PBEsol gives a (10-11) film of Na2Li2PbSb2 (about 8 Å thick (on the ordered crystal's own axes), with In for the outermost Li) a mean nearest-neighbour distance of 2.986 Å, a thickness excluding van der Waals radii of 7.529 Å and a nearest-neighbor distance between a substituted site and the rest of the film of 2.940 Å.
HSE06 gives a (100)-oriented surface of Mg<sub>2</sub>ZnN<sub>2</sub> in No. 12 (13.9 Å film) an electron affinity (EA) of 3.3 eV.
PBEsol gives TaNiPdAu in No. 22 an electronic density of states near the Fermi level (within about 0.4 eV) of 0.662 states/eV per atom, a G<sub>Hill</sub> of 72.53 GPa, a Young's modulus E in the Hill approximation of 197.0 GPa, an E<sub>mix</sub> (ref. TaPd<sub>2</sub>Au and TaNi<sub>2</sub>Au, both I4/mmm) of 32.43 meV/atom, a Poisson's ratio (Voigt–Reuss–Hill average) of 0.358 and an aggregate compressional wave velocity V<sub>P</sub> of 4.607 km s⁻¹.
optPBE-vdW predicts that a (10-11)-oriented surface of MgZn<sub>2</sub>N<sub>2</sub> in No. 164 (12.8 Å film) (remark: doubtful: it includes the strain energy of another functional's geometry) has a surface formation energy of 0.9 J/m².
r²SCAN gives a (100)-oriented surface of RuRh<sub>2</sub>Pt in No. 139 (7.6 Å film) an electronic density of states near the Fermi level (within about 0.2 eV) of 1.650 states/eV per atom.
r²SCAN predicts that PrAlH<sub>6</sub> in No. 166 has a magnetic moment per atom of 0.2 μB per atom.
r²SCAN+SOC gives a (10-11)-oriented surface of Ac<sub>2</sub>S<sub>2</sub>Te in No. 164 (11.1 Å film) an electron affinity (EA) of 1.4 eV.
r²SCAN predicts that a substitutional Hg impurity at the Cd site (site 2 of 5) in Cd<sub>5</sub>ZnS<sub>3</sub>Te<sub>3</sub> in No. 8 (1 in 15) has a substitution energy of 1.1 eV.
PET-MAD-S 1.6 (machine-learned potential) predicts that HfTaTeSSe2 in C2/m (remark: doubtful: it includes the strain energy of another functional's geometry) has an E<sub>form</sub> of -1.1 eV/atom.
MACE-MPA-0 (machine-learned potential) predicts that Sb substituting for S (4-fold site) in Ba2Cu3VS6 in C2/c (1 in 12) has a substitution energy of 1.8 eV.
r²SCAN predicts that a substitutional Pb impurity at the Ge site in Co<sub>5</sub>Ge<sub>3</sub> in No. 193 (1 in 12) has an electronic density of states near the Fermi level (within about 0.4 eV) of 0.524 states/eV per atom, a near-E<sub>F</sub> spin polarization of -38.89 %, a net μ<sub>spin</sub> per cell of 23.84 μ_B and a largest on-site spin moment of 1.579 μ_B.
HISS predicts that a (110)-oriented surface of Ti<sub>3</sub>RhPt<sub>2</sub> in No. 123 (8.0 Å film) (remark: doubtful: it includes the strain energy of another functional's geometry) has a surface formation energy of 2.2 J/m².